First-principles data

With HSE06, we obtain for the (In_Hf–S_O) defect complex in monoclinic HfO2 in P21/c, No. 14 (remark: a level of In_Hf–S_O may be missing) a metastable transition level ε(4+/3+) measured from the VBM of 0.53 eV, a metastable transition level ε(4+/3+) measured down from the CBM of 5.15 eV, a metastable transition level ε(3+/2+) measured from the VBM of 2.40 eV, a metastable transition level ε(3+/2+) measured down from the CBM of 3.29 eV, a metastable transition level ε(2+/+) measured from the VBM of 1.26 eV and a metastable transition level ε(2+/+) measured down from the CBM of 4.43 eV.
With HSE06, we obtain for the (102) face of berthierite (FeSb2S4) in Pnma, No. 62 (Sb termination above S, from the bulk band edges) a VBM depth below vacuum of 5.58 eV.